{"formula": "K2LiCdCl5", "sg": "Cmc2_1", "xc": "HSE06", "calculated least direct gap [eV]": 5.17, "calculated band gap with spin-orbit coupling [eV]": 5.16}
{"formula": "Sr4RhO6", "sg": "R-3c", "xc": "r2SCAN", "electrons per atom (filled shells, Rh 4d)": 7.0, "band centre from the valence band top (filled shells, Rh 4d) [eV]": -3.36, "electrons per atom (filled shells, O 2p)": 5.2, "band centre from the valence band top (filled shells, O 2p) [eV]": -2.62}
{"formula": "ilmenite-type CuVO3", "sg": "R-3", "xc": "r2SCAN", "elastic constant (C15) [GPa]": -10.0}
{"formula": "Mg4Bi3", "sg": "I-43d", "xc": "r2SCAN+rVV10", "permittivity at 633 nm (ε1)": 7.3, "permittivity at 633 nm (ε2)": 26}
{"formula": "KReBr6", "sg": "C2/c", "xc": "r2SCAN+rVV10", "nearest neighbours (Re–Br) [Å]": 2.46, "nearest neighbours (K–Br) [Å]": 3.30}
{"formula": "CeRhSi3", "sg": "I4mm", "xc": "r2SCAN", "formation energy [eV/atom]": -0.85}
{"formula": "C12H10Co2O11S2", "sg": "C2/c", "xc": "r2SCAN+rVV10 shifted to the HSE06 gap", "onset of direct absorption at 1 per μm [eV]": 3.50, "calculated onset above band gap [eV]": 0.09, "onset of direct absorption at 10 per μm [eV]": 4.16, "direct absorption at 589 nm [per μm]": 0.00, "efficiency of an ideal solar cell 0.5 μm thick by direct absorption [%]": 1.2}
{"formula": "Ca2SeF2", "sg": "I4/mmm", "xc": "r2SCAN", "field gradient Vzz (F) [×10²¹ V/m²]": 1.36, "field gradient's asymmetry (F)": 0.00}
{"formula": "Li6CrO5Br", "sg": "I-4m2", "xc": "r2SCAN+U", "hole mass (in the ab plane) [m_e]": 4.9}
{"formula": "TiW2B2", "sg": "P4/mbm", "xc": "r2SCAN", "volume [Å³/atom]": 11.2}
{"formula": "Cs2BeHfS4", "sg": "Fddd", "xc": "r2SCAN+rVV10", "mean Bader basin volume (Cs) [Å³]": 39.6, "mean Bader basin volume (Be) [Å³]": 2.1, "mean Bader basin volume (Hf) [Å³]": 14.4, "mean Bader basin volume (S) [Å³]": 37.1}
{"formula": "C12H17N3O3", "sg": "P-1", "xc": "r2SCAN+rVV10 shifted to the HSE06 gap", "calculated onset above band gap [eV]": 0.02, "onset of direct absorption at 10 per μm [eV]": 2.82, "direct absorption at 589 nm [per μm]": 0.00, "efficiency of an ideal solar cell 0.5 μm thick by direct absorption [%]": 5.6}
{"formula": "Ba4Bi3O10", "sg": "I4/mmm", "xc": "r2SCAN", "daylight through a 10 nm film [%]": 96, "width of hyperbolic range [eV]": 0.27, "mean interband ε2 from 800 to 2500 nm": 4.8}
{"formula": "potassium yttrium carbonate", "sg": "C2/c", "xc": "r2SCAN", "mean Bader charge (K) [e]": 0.89, "mean Bader charge (Y) [e]": 2.35, "mean Bader charge (C) [e]": 2.37, "mean Bader charge (O) [e]": -1.33}
{"formula": "SrCaNiGa", "sg": "R3m", "xc": "r2SCAN+rVV10", "interband ε2 (3 eV)": 4.2, "interband ε2 (5 eV)": 2.5}
{"formula": "VIr2Zn", "sg": "P4/mmm", "xc": "r2SCAN", "reflectance (450 nm) [%]": 55, "reflectance (550 nm) [%]": 57, "reflectance (633 nm) [%]": 62, "reflectance (650 nm) [%]": 63}
{"formula": "W2Ir3Zn", "sg": "P4/mmm", "xc": "r2SCAN", "shear modulus [GPa]": 162, "Young's modulus [GPa]": 412, "Poisson ratio": 0.27, "density [g/cm³]": 19.3, "hydrostatic bulk modulus [GPa]": 295, "universal anisotropy index": 0.44}
{"formula": "KLi3U2Se6", "sg": "C2/m", "xc": "r2SCAN+rVV10", "mean Bader charge (K) [e]": 0.78, "mean Bader charge (Li) [e]": 0.90, "mean Bader charge (U) [e]": 1.95, "mean Bader charge (Se) [e]": -1.23}
{"formula": "EuVO2(SeO3)2", "sg": "P-1", "xc": "r2SCAN", "electrons per atom (filled shells, Se 4p)": 2.1, "band centre from the valence band top (filled shells, Se 4p) [eV]": -4.76, "electrons per atom (filled shells, O 2p)": 4.8, "band centre from the valence band top (filled shells, O 2p) [eV]": -2.60}
{"formula": "Ba2Pt6SnP", "sg": "C2/m", "xc": "r2SCAN", "colour CIELAB (L*)": 77, "colour CIELAB (a*)": -1, "colour CIELAB (b*)": 3, "colour CIELAB (C*)": 3}
{"formula": "Zr4CoCuAs2", "sg": "Pm", "xc": "r2SCAN", "field gradient Vzz (Co) [×10²¹ V/m²]": -3.98, "field gradient's asymmetry (Co)": 0.39, "quadrupole coupling size (Co) [MHz]": 40.4, "highest NQR line (Co) [MHz]": 8.52, "field gradient Vzz (Cu) [×10²¹ V/m²]": 3.32, "field gradient's asymmetry (Cu)": 0.92}
{"formula": "RbMn(SeO4)2", "sg": "P-1", "xc": "r2SCAN", "hole mass (at 2° from [1−10]) [m_e]": 2.0, "hole mass (at 5° from [110]) [m_e]": 49}
{"formula": "monoclinic Cr3Te4", "xc": "r2SCAN+rVV10", "plasma frequency [eV]": 2.09, "rms Fermi velocity [×10⁵ m/s]": 3.57, "resistivity times mean free path [×10⁻¹⁶ Ω m²]": 45.5, "lowest plasma frequency [eV]": 1.76, "highest plasma frequency [eV]": 2.31, "resistivity times mean free path along best axis [×10⁻¹⁶ Ω m²]": 39.9}
{"formula": "SrYPd2Al4", "sg": "Amm2", "xc": "r2SCAN", "interband ε2 (0.5 eV)": 77, "interband ε2 (0.75 eV)": 38, "interband ε2 (1 eV)": 23, "interband ε2 (1.25 eV)": 22, "interband ε2 (1.5 eV)": 17, "interband ε2 (2 eV)": 15}
{"formula": "LiIn(SeO4)2", "sg": "C2/m", "xc": "r2SCAN", "electron density of states mass [m_e]": 0.52, "effective density of conduction states at 300 K [per cm³]": 9.5e+18, "distance to the next conduction band [eV]": 1.80, "hole mass [m_e]": 3.0, "hole density of states mass [m_e]": 4.3, "effective density of valence states at 300 K [per cm³]": 2.3e+20}
{"formula": "Ca3ZnAl3Si2", "sg": "P-62m", "xc": "r2SCAN", "quadrupole coupling size (Zn) [MHz]": 0.322, "highest NQR line (Zn) [MHz]": 0.096, "field gradient Vzz (Al) [×10²¹ V/m²]": 0.31, "field gradient's asymmetry (Al)": 0.49, "quadrupole coupling size (Al) [MHz]": 1.09, "highest NQR line (Al) [MHz]": 0.312}
{"formula": "Sc4C2AsS", "sg": "P-6m2", "xc": "r2SCAN", "field gradient Vzz (S) [×10²¹ V/m²]": 2.16, "field gradient's asymmetry (S)": 0.00, "quadrupole coupling size (S) [MHz]": 3.62, "highest NQR line (S) [MHz]": 1.81}
{"formula": "La4SnAs2S", "sg": "P2/m", "xc": "r2SCAN+rVV10", "unscreened plasma energy of free electrons [eV]": 1.77, "least unscreened plasma energy over polarisations [eV]": 1.41, "lowest plasmon [eV]": 12.20, "sunlight absorbed by an opaque piece [%]": 64, "daylight through a 10 nm film [%]": 47, "width of hyperbolic range [eV]": 0.00}
{"formula": "YScAsSe", "sg": "R3m", "xc": "r2SCAN", "formation energy [eV/atom]": -1.79}
{"formula": "LaAuAs", "sg": "P3m1", "xc": "r2SCAN", "states at the Fermi level [per eV per atom]": 0.51}
{"formula": "AgTiO(AsO4)", "sg": "C2/c", "xc": "r2SCAN shifted to the HSE06 gap", "refractive index at long wavelengths": 2.10, "electronic permittivity": 4.41, "refractive index at 589 nm": 2.19, "birefringence at long wavelengths": 0.253, "birefringence at 589 nm": 0.312, "Abbe number": 16}
{"formula": "MgMnO2", "sg": "Pmmn", "xc": "r2SCAN+U", "energy above hull [meV/atom]": 19, "density [g/cm³]": 4.55}